First-principles data

PET-OMat-S+D3(BJ) (machine-learned potential) run on monoclinic Sn5S6Se4 (C2/m, #12) finished: bulk modulus K = 31 GPa
HSE06 run on tetragonal Cs2TeCl4I2 (I4/mmm, #139), neutral I antisite on the Te site (ITe), calculated in a cell of 36 atoms finished: theoretical largest spacing between adjacent energy levels near the Fermi level = 0.971 eV, theoretical E_LUMO − E_HOMO = 0.971 eV, total spin magnetic moment of the cell = 1 μ_B, largest on-site spin moment = 0.318 μ_B
HSEsol run on orthorhombic AlPt4La2Si3 (C222, #21) finished: density of states within about 0.4 eV of the Fermi energy = 0.429 states/eV per atom
optB88-vdW run on trigonal Sn4TaSe10 (P-3m1, #164), substitutional Te impurity at the Se site (TeSe) (site 2 of 5), 1 in every 30 substituted (remark: doubtful) finished: density of states within about 0.4 eV of the Fermi energy = 0.217 states/eV per atom
HSE06 run on monoclinic TiZrTe3 (010) surface (P21/m, #11), slab thickness = 7.6 Å finished: theoretical direct gap E_g,dir = 0.529 eV
PET-OMAD-S (machine-learned potential) run on Sc2AuGa3 (P3m1) finished: bulk modulus K = 93 GPa
PBEsol run on monoclinic InLaCa2Se2S2 (P2/m, #10) finished: transverse elastic wave velocity in the polycrystal = 2.329 km/s, elastic-constant Debye temperature T_D = 261.3 K
mBEEF run on monoclinic V3Ba2O9 (P21, #4) finished: largest on-site spin moment = 1.050 μ_B